AMSET without the carriers' screening of phonons (r2SCAN's bands fitted to HSE06's, with spin-orbit coupling) gives chalcopyrite SnBeP2 an n-type carrier mobility at 600 K computed with AMSET of 114 cm²/Vs, an n-type PF_max at 600 K calculated with AMSET of 31.1 μW/(cm K²), a Seebeck coefficient calculated with AMSET at 600 K and an electron concentration of 10¹⁹ cm⁻³ of -356 μV K⁻¹, a peak dimensionless figure of merit for electron carriers at 600 K with an assumed phonon thermal conductivity κ_ph of 0.96, a second-best-axis μ_n at 600 K computed with AMSET of 164 cm²/Vs and an electron POP scattering rate at 600 K (undoped crystal) of 36.3 per ps. r2SCAN meta-GGA gives Ag2In2SeS3 in C2 a r2SCAN phonon thermal conductivity in the a direction at 300 K from Boltzmann transport theory of 0.77 W m⁻¹ K⁻¹, a b-axis lattice thermal conductivity at 300 K from the Boltzmann transport equation with r2SCAN of 0.69 W m⁻¹ K⁻¹, a c-axis κ_lat at 300 K from first-principles Boltzmann transport (r²SCAN) of 0.86 W m⁻¹ K⁻¹, a phonon mean free path at 50% cumulative lattice thermal conductivity at 300 K (BTE, r2SCAN) of 18.9 nm, an average lattice thermal conductivity κ_L at 300 K without isotope scattering (Boltzmann transport equation, r2SCAN) of 0.81 W m⁻¹ K⁻¹ and a relative weight of four-phonon processes in the scattering of heat-conducting phonons at 300 K (r2SCAN Boltzmann transport) of 32.2 %. r2SCANh gives Ta3O7F in No. 65 a calculated bandgap of 2.78 eV. G0W0 from r2SCAN, before the exciton gives ScAsO3 in Pnma a calculated QP gap E_g (G₀W₀, no e–h interaction) of 4.16 eV. HSE06 hybrid DFT predicts that pseudobrookite-type TiSc2O5 (temperature: 300) has a lattice contribution to the thermal conductivity at 300 K, maximum over all directions (Boltzmann transport, HSE06) of 9.64 W m⁻¹ K⁻¹, an isotopically pure mean κ_L at 300 K (HSE06, BTE) of 9.25 W m⁻¹ K⁻¹, a relative weight of the four-phonon channel in the scattering of phonons that carry heat, from HSE06-based Boltzmann transport at 300 K of 8.0 %, a phonon mean free path at which the normalized cumulative κ_L reaches 0.5 (BTE with HSE06, T = 300 K) of 36.5 nm, an aa component of the lattice thermal conductivity tensor at 300 K (phonon Boltzmann equation, DFT-HSE06) of 9.57 W m⁻¹ K⁻¹ and a b-axis lattice thermal conductivity at 300 K (HSE06, phonon BTE) of 8.51 W m⁻¹ K⁻¹. r2SCAN meta-GGA predicts that the Zr4ScN4 (2 0 1) surface in No. 12 has an electron work function of 3.10 eV. DD-r2SCANH with spin-orbit coupling predicts that LaTiO2N in I212121 has a bandgap difference (lowest direct − fundamental, DD-r2SCANH) of 0.03 eV. r2SCAN+rVV10 with the gap of HSE06, with independent particles gives GeAsSe in No. 52 a maximum principal index of refraction at λ = 1550 nm of 3.07. HSE06, on the structure from r2SCAN+U predicts that melilite-type CuBa2Ge2O7 has a high-frequency dielectric constant of 3.10. anisotropic Eliashberg theory in r2SCAN predicts that Ti4N5 in No. 87 has an anisotropic Eliashberg T_c (r2SCAN, with any spin-orbit correction) of 15.7 K. r2SCAN meta-GGA gives the Ti3GeO8 (2 0 1) surface in No. 10 a surface energy of 0.71 J m⁻². HSE06 hybrid DFT predicts that TiMoP3O12 in No. 9 has a calculated minimum direct band gap of 1.82 eV.